Computed values

Q: What does rev-vdW-DF2 give for SiH$_{2}$F$_{2}$* → SiHF$_{2}$* + H* on Ru(0001) (remark: this method missed its lab check; it probably has a faster way to split; no saddle was found on the path; a reactant or product has no intact minimum)?
A: The E$_{max}$(proposed path) − E(gas-phase reactant) is -0.19 eV.

Task: estimate the RPBE//rev-vdW-DF2 result for the loss of one Cl atom from adsorbed MoO$_{2}$Cl$_{2}$ to the Mo(110) surface, leaving MoO$_{2}$Cl* and Cl*, at a C$_{2}$H$_{5}$ precoverage of 3.6 per nm² (A = 1.12 nm²) (remark: no saddle, and the path may rise further).
Answer: E$_{max}$(proposed path) − E(gas-phase reactant) -2.10 eV